Computed values

When S3 Ti1 Y1 [Cmcm] is calculated with DFT (r2SCAN), the net magnetization is 0.0 μB/atom.
We ran DFT-PBE on Al3 Cs2 F12 Li1 [R-3m] and found that its net magnetization is 0.0 μB/atom.
When MnBr2 [Ibam] is calculated with r2SCAN+U+rVV10, the net magnetization is 0.0 μB/atom.
We ran DFT (r2SCAN) on Co1 Cs3 S3 [C2/m] and found that its net magnetization is 0.0 μB/atom.
We ran DFT-PBE on Au2 Bi1 Sr2 [P4/mbm] and found that its net magnetization is 0.0 μB/atom.
We ran r2SCAN+rVV10 on iron(III) tantalate [P-42_1m] and found that its net magnetization is 0.0 μB/atom.
When F2 In1 O2 Tl1 [Fdd2] is calculated with DFT (r2SCAN), the net magnetization is 0.0 μB/atom.
When Ga3 Mn5 [P4/mmm] is calculated with DFT (r2SCAN), the net magnetization is 0.0 μB/atom.
When Sc4N2S3 [Pnnm] is calculated with hybrid DFT (HSE06), the net magnetization is 0.0 μB/atom.
We ran r2SCAN+rVV10 on Ba2 Cl1 Te3 [Cmmm] and found that its net magnetization is 0.0 μB/atom.
We ran DFT (r2SCAN) on Ge1 Ir1 S1 [P2_1] and found that its net magnetization is 0.0 μB/atom.
We ran r2SCAN+U on Cr1 F3 Ir2 Mn1 O5 [P2_1/c] and found that its net magnetization is 0.0 μB/atom.
When β-HfNBr [R-3m] is calculated with r2SCAN+D4, the net magnetization is 0.0 μB/atom.
We ran DFT-PBE on Ge2 Mg3 Mn1 Y3 [P-62m] and found that its net magnetization is 0.3 μB/atom.
When Mn1 Pd2 [Pnma] is calculated with DFT-PBE, the net magnetization is 0.0 μB/atom.
When NaCu2GeO4 [I-42m] is calculated with DFT (r2SCAN), the net magnetization is 0.1 μB/atom.
We ran DFT (r2SCAN) on RbCa2Ta3O10 [Amm2] and found that its net magnetization is 0.0 μB/atom.
We ran DFT (r2SCAN) on InSnS2 [R-3m] and found that its net magnetization is 0.0 μB/atom.
When Au4 Hf6 Rh3 Sn7 [R3] is calculated with DFT (r2SCAN), the net magnetization is 0.0 μB/atom.
We ran DFT (r2SCAN) on NaCuZrSe3 [Pnma] and found that its net magnetization is 0.0 μB/atom.
When As1 Lu1 Mn1 Se1 [Pmmn] is calculated with DFT (r2SCAN), the net magnetization is 0.0 μB/atom.
We ran DFT-PBE on Li2 Mg1 Tl1 [F-43m] and found that its net magnetization is 0.0 μB/atom.
When LaH2S2I [P21/m] is calculated with DFT (r2SCAN), the net magnetization is 0.0 μB/atom.
We ran r2SCAN+U on Cr3 H2 O6 [Cm] and found that its net magnetization is 0.7 μB/atom.